Within r²SCAN with independent particles and HSE06's gap, at 589 nm, Ca1 Cd3 Na4 O10 Zr2 [P-1] (gap: HSE06, wavelength: 589, thickness: 500) is found to have a refractive index at 589 nm, if that lies below the direct gap of 1.96 and a birefringence at 589 nm, if that lies below the direct gap of 0.079. Within r²SCAN+U, KVO(PO4) [P4/n] is found to have a density of 2.72 g/cm³ and an energy above competing phases of 40 meV/atom. In the lab, NiSe2 (Pa-3) shows a formation enthalpy of -115.5 kJ/mol, or -0.399 eV/atom (298.15 K, direct reaction calorimetry). nickel diselenide [R-3m] was studied in r²SCAN+rVV10, where its energy of formation equals -0.30 eV/atom. Nb2 O7 Si1 [C2] was studied in r²SCAN+rVV10, where its density equals 4.45 g/cm³, its energy above competing phases equals 11 meV/atom and its cohesive energy equals 6.79 eV/atom. A (10-11)-oriented surface of Ge2 Ni3 [R-3m] (no spin) was studied in DFT-r2SCAN, where its work function equals 4.72 eV. Within PBEsol+DMFT at 600 K, paramagnetic, olivine MgCoSiO4 (double counting: following, bands: pbesol, kelvin: 600) is found to have a gap of the paramagnet by DMFT of 4.0 eV, a paramagnet's largest lasting local moment along one axis by DMFT of 2.90 μB and a largest instantaneous local moment along one axis by DMFT of 2.91 μB. B2 H8 Hg3 Te2 [C2] was studied in DFT-HSE06, where its calculated least direct gap equals 3.28 eV. O7 Ta2 Zr1 [Pnma] was studied in r²SCAN+rVV10, where its density equals 8.12 g/cm³, its energy above competing phases equals 51 meV/atom and its cohesive energy equals 7.54 eV/atom. Within r²SCAN+DMFT at 600 K with a fixed double counting, paramagnetic, N1 O5 Ti4 [I212121] (double counting: fixed, bands: r2scan, kelvin: 600) is found to have a paramagnet's gap by DMFT of 0.0 eV, a paramagnet's largest lasting local moment along one axis by DMFT of 0.78 μB and a largest instantaneous local moment along one axis by DMFT of 1.34 μB. Within DFT-r2SCAN, Co2 Ge1 S4 [Pmn21] is found to have a net moment of 0.00 μB/atom. Within r²SCAN+rVV10, Bi1 Cl5 Sn1 [P21/c] is found to have a density of 4.56 g/cm³, an energy above competing phases of -1 meV/atom and a cohesive energy of 3.02 eV/atom. Within r²SCAN+rVV10, a (110)-oriented surface of Co1 V1 [Pm-3m] is found to have a surface energy of 3.12 J/m2.